Calculated properties

r2SCAN+rVV10 predicts that Zr5BSb3 (space group P63/mcm) has a density of 7.72 g/cm³, an energy above competing phases of -15 meV/atom, a cohesive energy of 5.88 eV/atom and a states at Fermi level of 0.32 per eV per atom. DFT (r2SCAN) predicts that UTa<sub>4</sub>N<sub>5</sub> (space group P6<sub>3</sub>/mmc, hexagonal) has a density of 15.16 g/cm³, an energy above competing phases of 74 meV/atom, a cohesive energy of 7.46 eV/atom and a states at Fermi level of 0.39 per eV per atom. DFT (r2SCAN) gives GdBeGa (space group P6<sub>3</sub>/mmc, hexagonal) a density of 6.93 g/cm³, an energy above competing phases of 93 meV/atom, a cohesive energy of 3.98 eV/atom and a states at Fermi level of 0.52 per eV per atom. DFT (r2SCAN) gives Rb<sub>3</sub>RhO<sub>4</sub> (space group I4/mmm, tetragonal) a density of 4.31 g/cm³ and a cohesive energy of 3.55 eV/atom. r2SCAN+rVV10 gives Tl3SbS4 (space group I-43m) a density of 6.36 g/cm³, an energy above competing phases of 27 meV/atom and a cohesive energy of 3.13 eV/atom. Experimentally, Tl3SbS4 (P1) has a density of 6.45 g/cm³ (X-ray density, X-ray diffraction). r2SCAN+U predicts that TiHCl<sub>2</sub> (space group C2/m, monoclinic) has a density of 2.44 g/cm³ and an energy above competing phases of 151 meV/atom. r2SCAN+rVV10 gives Cs3HgCd2P3 (space group Pmmn) a density of 5.81 g/cm³, an energy above competing phases of 56 meV/atom and a cohesive energy of 2.24 eV/atom. DFT (PBE) gives OsS2 (space group Pnnm) a density of 8.92 g/cm³, an energy above competing phases of 22 meV/atom and a cohesive energy of 5.19 eV/atom. In experiments on OsS2 (Pa-3), the cohesive energy is 5.19 eV per atom. In experiments on OsS2 (cubic, Pa-3), the density is 9.47 g/cm³. DFT (PBEsol) gives TmLuO3 (space group R32) a density of 9.67 g/cm³. DFT (r2SCAN) gives TaCo8 (space group I4/mmm) (no spin) a density of 11.17 g/cm³, a cohesive energy of 4.76 eV/atom and a states at Fermi level of 1.773 per eV per atom. DFT (r2SCAN) gives Sr2ScOsO6 (space group I4/m) a density of 6.59 g/cm³, an energy above competing phases of -100 meV/atom and a cohesive energy of 6.07 eV/atom. r2SCAN+rVV10 predicts that Zr<sub>2</sub>N<sub>2</sub>Se (space group P-3m1, trigonal) has a density of 6.31 g/cm³, an energy above competing phases of 13 meV/atom and a cohesive energy of 6.78 eV/atom. r2SCAN+rVV10 gives Ba<sub>2</sub>AgBSe<sub>4</sub> (space group Fddd, orthorhombic) a density of 5.45 g/cm³, an energy above competing phases of 109 meV/atom and a cohesive energy of 4.31 eV/atom. r2SCAN+rVV10 predicts that Sn<sub>5</sub>Sb<sub>2</sub>Te<sub>6</sub>Se<sub>2</sub> (space group P-3m1, trigonal) has a density of 6.34 g/cm³, an energy above competing phases of 16 meV/atom and a cohesive energy of 3.16 eV/atom. DFT (PBE) predicts that LaRh<sub>2</sub>Zn<sub>2</sub> (space group I4/mmm, tetragonal) has a density of 8.36 g/cm³, an energy above competing phases of 21 meV/atom, a cohesive energy of 4.11 eV/atom and a states at Fermi level of 0.37 per eV per atom. r2SCAN+U predicts that Co<sub>2</sub>FeO<sub>4</sub> (space group Imma, orthorhombic) has a density of 5.57 g/cm³ and an energy above competing phases of 28 meV/atom. DFT (r2SCAN) predicts that RhGe3O8 (space group Cmmm) has a density of 6.46 g/cm³, an energy above competing phases of 39 meV/atom and a cohesive energy of 4.88 eV/atom. r2SCAN+rVV10 gives KNb<sub>2</sub>O<sub>3</sub>N (space group Pm, monoclinic) (spin-paired calculation) a density of 4.44 g/cm³ and a cohesive energy of 6.12 eV/atom. DFT (r2SCAN) gives ReTcCoP (space group I-4) a density of 12.42 g/cm³, an energy above competing phases of 144 meV/atom, a cohesive energy of 5.74 eV/atom and a states at Fermi level of 0.58 per eV per atom. DFT (r2SCAN) predicts that NdCuOTe (space group P4/nmm) has a density of 7.35 g/cm³ and an energy above competing phases of 22 meV/atom. DFT (r2SCAN) predicts that AlAsO<sub>4</sub> (space group Pnc2, orthorhombic) has a density of 5.21 g/cm³, an energy above competing phases of 53 meV/atom and a cohesive energy of 5.09 eV/atom. Measurements on AlAsO4 (trigonal, P3121) find a density of 3.36 g/cm³ (293 K, X-ray density). r2SCAN+rVV10 predicts that BaAu<sub>2</sub>Se<sub>2</sub> (space group Pnma, orthorhombic) has a density of 7.94 g/cm³ and a cohesive energy of 4.02 eV/atom. DFT (r2SCAN) gives Sr2ZrReO6 (space group P21/c) a density of 6.93 g/cm³, an energy above competing phases of 34 meV/atom and a cohesive energy of 6.34 eV/atom. DFT (r2SCAN) predicts that CaTiN<sub>2</sub> (space group P2/c, monoclinic) has a density of 4.11 g/cm³, an energy above competing phases of 25 meV/atom and a cohesive energy of 5.70 eV/atom. DFT (r2SCAN) gives K2CuCrF6 (space group Fm-3m) a density of 3.77 g/cm³ and a cohesive energy of 4.19 eV/atom. DFT (PBE) predicts that CeVO<sub>4</sub> (space group I4<sub>1</sub>/amd, tetragonal) has a density of 4.81 g/cm³, an energy above competing phases of -95 meV/atom, a cohesive energy of 6.69 eV/atom and a states at Fermi level of 0.95 per eV per atom. Experimentally, it has a density of 4.8 g/cm³ (wakefieldite, zircon type, calculated from X-ray cell, natural mineral with small Pb content). DFT (r2SCAN) gives MnV<sub>2</sub>O<sub>4</sub> (space group Fd-3m, cubic) a density of 4.83 g/cm³, an energy above competing phases of -39 meV/atom and a cohesive energy of 5.90 eV/atom. Experimentally, it has a density of 4.76 g/cm³ (cubic spinel, pycnometry). r2SCAN+U predicts that brannerite-type MgV<sub>2</sub>O<sub>6</sub> has a density of 3.66 g/cm³. DFT (r2SCAN) gives RuIrCu<sub>2</sub>Zn<sub>4</sub> (space group Amm2, orthorhombic) a density of 10.93 g/cm³, an energy above competing phases of 23 meV/atom, a cohesive energy of 3.53 eV/atom and a states at Fermi level of 0.33 per eV per atom. DFT (r2SCAN) predicts that OsP<sub>4</sub>H<sub>4</sub> (space group C2/m, monoclinic) has a density of 4.97 g/cm³, an energy above competing phases of 92 meV/atom, a cohesive energy of 3.61 eV/atom and a states at Fermi level of 0.16 per eV per atom. DFT (r2SCAN) predicts that LiMgMn2S4 (space group I-4) has a density of 2.63 g/cm³, a cohesive energy of 3.88 eV/atom and a states at Fermi level of 0.495 per eV per atom. DFT (PBE) predicts that CeTa<sub>3</sub>N<sub>5</sub> (space group Cmcm, orthorhombic) has a density of 11.74 g/cm³, an energy above competing phases of 32 meV/atom, a cohesive energy of 7.32 eV/atom and a states at Fermi level of 0.57 per eV per atom.